Calculations on a metal-ferroelectric-metal stack of (111)-oriented Pca2_1 ZrO2 and Ir(111) electrodes at zero bias (MFM stack with abrupt interfaces, single-domain FE of 6 cation layers, FCC iridium strained to the FE lattice, P counted from nonpolar cubic fluorite) with r2SCAN+rVV10 (remark: the same calculation in HSE06 missed its lab check) yield an electron barrier (interface that the polarization points away from) of 1.89 eV, an electron barrier (interface that the polarization points toward) of 2.09 eV, a hole barrier (interface that the polarization points away from) of 2.49 eV and a hole barrier (interface that the polarization points toward) of 2.29 eV.
Calculations on a ferroelectric Pca2_1 Hf0.5Zr0.5O2(001) film sandwiched between Ti-terminated TiN(111) electrodes under short-circuit conditions (cation-ordered alloy, 8 cation planes thick, rocksalt TiN coherently strained to the film, sharp interfaces, no domain walls, P with respect to cubic fluorite, fluorine excess of 1/2 per outermost cation at the upper interface, P toward that interface) with spin-polarized r2SCAN+rVV10 on geometries relaxed without spin (remark: the same calculation in HSE06 missed its lab check; sensitive to spin) yield an electron barrier (interface that the polarization points away from) of 0.89 eV, an electron barrier (interface that the polarization points toward) of 0.75 eV, a hole barrier (interface that the polarization points away from) of 3.73 eV and a hole barrier (interface that the polarization points toward) of 3.87 eV.
With TASK on r2SCAN+rVV10 geometries, we obtain for a short-circuited TaC(111)/AlN(0001)/TaC(111) capacitor with a wurtzite film and C-terminated electrodes (MFM stack with abrupt interfaces, single-domain FE of 8 cation layers, rock-salt-phase TaC strained to the FE lattice) (remark: the same calculation in HSE06 missed its lab check) an electron barrier (interface that the polarization points away from) of 2.36 eV, an electron barrier (interface that the polarization points toward) of 4.22 eV, a hole barrier (interface that the polarization points away from) of 3.69 eV and a hole barrier (interface that the polarization points toward) of 1.83 eV.
With LDA on r2SCAN+rVV10 geometries, we obtain for a shorted capacitor of wurtzite Al0.67Sc0.33N (0001) between Zr(0001) electrodes (8 cation planes thick, ordered alloy with zigzag chains of the rarer cation, hcp Zr strained to fit the film, single domain) (remark: the same calculation in HSE06 missed its lab check; an interface reacted; a band edge may be pinned at the Fermi level) an electron barrier (interface that the polarization points away from) of 0.14 eV, an electron barrier (interface that the polarization points toward) of 0.20 eV, a hole barrier (interface that the polarization points away from) of 2.56 eV and a hole barrier (interface that the polarization points toward) of 2.50 eV.
Calculations on a short-circuited TaN(111)/Al0.75Y0.25N(0001)/TaN(111) capacitor with a wurtzite film and N-terminated electrodes (thickness = 8 cation planes, lower-concentration cation in ordered zigzag chains, misfit strain applied to the rock-salt TaN electrodes, abrupt interfaces and a single domain assumed) with HSE06 band edges on the r2SCAN+rVV10 line-up (remark: this method missed its lab check; the electrode is strained by up to 7.8%; an electrode reconstructed) yield an electron barrier (interface that the polarization points away from) of 1.11 eV, an electron barrier (interface that the polarization points toward) of 1.42 eV, a hole barrier (interface that the polarization points away from) of 2.88 eV and a hole barrier (interface that the polarization points toward) of 2.57 eV.
With PBEsol on r2SCAN+rVV10 geometries, we obtain for a shorted capacitor of polar (Pca21) Hf0.5Zr0.5O2 (001) between Mo-ended MoN(0001) electrodes (8 cation planes thick, ordered alloy, NiAs-type MoN strained to fit the film, abrupt single-domain model, polarization counted from cubic fluorite) (remark: the same calculation in HSE06 missed its lab check; the electrode is strained by up to 8.1%) an electron barrier (interface that the polarization points away from) of 1.11 eV, an electron barrier (interface that the polarization points toward) of 1.81 eV, a hole barrier (interface that the polarization points away from) of 2.94 eV and a hole barrier (interface that the polarization points toward) of 2.24 eV.
With spin-polarized r2SCAN+rVV10 on geometries relaxed without spin, we obtain for a shorted LaNiO3(001)/BaTiO3(001)/LaNiO3(001) MFM stack (tetragonal P4mm ferroelectric, NiO2 electrode termination) (17-cation-layer film, BaO termination, LaNiO3 (cubic perovskite) strained to the film lattice, abrupt monodomain model) (remark: the same calculation in HSE06 missed its lab check; sensitive to spin; a band edge is near the Fermi level in r2SCAN+rVV10, so carriers may spill into the film) an electron barrier (interface that the polarization points away from) of 2.21 eV, an electron barrier (interface that the polarization points toward) of 1.45 eV, a hole barrier (interface that the polarization points away from) of 0.00 eV and a hole barrier (interface that the polarization points toward) of 0.75 eV.
With HSE06 band edges on the r2SCAN+rVV10 line-up, we obtain for a shorted capacitor of polar (Pca21) ZrO2 (111) between Si-ended CoSi2(111) electrodes (6 cation planes thick, fluorite-type CoSi2 strained to fit the film, abrupt single-domain model, polarization counted from cubic fluorite) (remark: this method missed its lab check) an electron barrier (interface that the polarization points away from) of 1.77 eV, an electron barrier (interface that the polarization points toward) of 1.85 eV, a hole barrier (interface that the polarization points away from) of 3.78 eV and a hole barrier (interface that the polarization points toward) of 3.71 eV.
Calculations on a shorted LaNiO3(001)/KNbO3(001)/LaNiO3(001) MFM stack (tetragonal P4mm ferroelectric, NiO2 electrode termination) (17-cation-layer film, KO termination, LaNiO3 (cubic perovskite) strained to the film lattice, abrupt monodomain model) with HSE06 band edges on the r2SCAN+rVV10 line-up (remark: this method missed its lab check; sensitive to spin; carriers spilled into the film in r2SCAN+rVV10, so barriers and fields reflect a pinned band edge, not the interface) yield an electron barrier (interface that the polarization points away from) of 2.42 eV, an electron barrier (interface that the polarization points toward) of 1.63 eV, a hole barrier (interface that the polarization points away from) of 0.49 eV and a hole barrier (interface that the polarization points toward) of 1.27 eV.
With TASK on r2SCAN+rVV10 geometries, we obtain for a ferroelectric Pca2_1 HfO2(001) film sandwiched between N-terminated ZrN(111) electrodes under short-circuit conditions (8 cation layers thick, ZrN (NaCl structure) strained to the film's in-plane lattice, single-domain state, abrupt interfaces, polarization zero at cubic fluorite) (remark: the same calculation in HSE06 missed its lab check; the electrode is strained by up to 6.9%; an electrode reconstructed) an electron barrier (interface that the polarization points away from) of 3.05 eV, an electron barrier (interface that the polarization points toward) of 4.38 eV, a hole barrier (interface that the polarization points away from) of 2.86 eV and a hole barrier (interface that the polarization points toward) of 1.53 eV.
With r2SCAN+rVV10, we obtain for a shorted SrRuO3(001)/PbTiO3(001)/SrRuO3(001) MFM stack (tetragonal P4mm ferroelectric, RuO2 electrode termination) (9-cation-layer film, PbO termination, SrRuO3 (cubic perovskite) strained to the film lattice, abrupt monodomain model) (remark: the same calculation in HSE06 missed its lab check; the film is so thin that its interfaces distort its middle) an electron barrier (interface that the polarization points away from) of 0.95 eV, an electron barrier (interface that the polarization points toward) of 0.35 eV, a hole barrier (interface that the polarization points away from) of 0.93 eV and a hole barrier (interface that the polarization points toward) of 1.53 eV.
Calculations on a short-circuited Au(001)/BaTiO3(001)/Au(001) capacitor with a tetragonal P4mm film (17 cation planes thick, ending in TiO2, fcc Au strained to fit the film, abrupt single-domain model) with HSE06 band edges on the r2SCAN+rVV10 line-up (remark: this method missed its lab check; sensitive to the k-mesh; carriers spilled into the film in r2SCAN+rVV10, so barriers and fields reflect a pinned band edge, not the interface) yield an electron barrier (interface that the polarization points away from) of 0.31 eV, an electron barrier (interface that the polarization points toward) of 0.14 eV, a hole barrier (interface that the polarization points away from) of 3.00 eV and a hole barrier (interface that the polarization points toward) of 3.16 eV.
Calculations on a short-circuited TiN(111)/Ga0.67Sc0.33N(0001)/TiN(111) capacitor with a wurtzite film and Ti-terminated electrodes (8 cation monolayers, zigzag-chain minority-cation order, rs-TiN epitaxially strained to the film, single-domain state) with RPBE on r2SCAN+rVV10 geometries (remark: the same calculation in HSE06 missed its lab check; an interface reacted) yield an electron barrier (interface that the polarization points away from) of 1.22 eV, an electron barrier (interface that the polarization points toward) of 0.53 eV, a hole barrier (interface that the polarization points away from) of 1.92 eV and a hole barrier (interface that the polarization points toward) of 2.61 eV.
With TASK on r2SCAN+rVV10 geometries, we obtain for a short-circuited Pt(001)/PbTiO3(001)/Pt(001) capacitor with a tetragonal P4mm film (17 cation planes thick, ending in TiO2, fcc Pt strained to fit the film, abrupt single-domain model, with Hf in place of all the outermost cations at its top interface, polarized away from the top interface) (remark: the same calculation in HSE06 missed its lab check) an electron barrier (interface that the polarization points away from) of 0.78 eV, an electron barrier (interface that the polarization points toward) of 0.69 eV, a hole barrier (interface that the polarization points away from) of 1.77 eV and a hole barrier (interface that the polarization points toward) of 1.86 eV.
With PBEsol on r2SCAN+rVV10 geometries, we obtain for a short-circuited metal-insulator-metal stack (metal: Mo(110), insulator: wurtzite AlN(0001)) (MFM stack with abrupt interfaces, single-domain FE of 10 cation layers, BCC molybdenum strained to the FE lattice) (remark: the same calculation in HSE06 missed its lab check) an electron barrier (interface that the polarization points away from) of 1.85 eV, an electron barrier (interface that the polarization points toward) of 2.45 eV, a hole barrier (interface that the polarization points away from) of 2.38 eV and a hole barrier (interface that the polarization points toward) of 1.78 eV.
With PBEsol with a finer k-mesh on r2SCAN+rVV10 geometries, we obtain for a short-circuited metal-insulator-metal stack (metal: Pt(111), insulator: wurtzite AlN(0001)) (film thickness 12 cation planes, face-centered cubic platinum strained in-plane to match the film, atomically sharp interfaces, single-domain state) (remark: the same calculation in HSE06 missed its lab check; an electrode reconstructed) an electron barrier (interface that the polarization points away from) of 2.97 eV, an electron barrier (interface that the polarization points toward) of 2.93 eV, a hole barrier (interface that the polarization points away from) of 1.25 eV and a hole barrier (interface that the polarization points toward) of 1.29 eV.